formula, case, functional, remark, "reaction energy per molecule (from the uncoated surface and the gas, negative if favourable) [eV]"
unmodified aluminum (111), "ordered monolayer of the amine C12H27N (R-NH2 → RNH2*, R = dodecyl), coverage 4.84 molecules nm⁻², 1 per surface cell", r2SCAN+rVV10 on rev-vdW-DF2 geometries, not checked against measurements; a thicker slab binds a little more weakly, -1.52
clean monoclinic ZrO2(-111), "ordered monolayer of the carboxylic acid C12H25NO2 (R-COOH → RCOO* + H*, R = 11-aminoundecyl, H* on a surface anion), coverage 2.25 molecules nm⁻², 1 per surface cell", optB88-vdW on rev-vdW-DF2 geometries, not checked against measurements, -3.72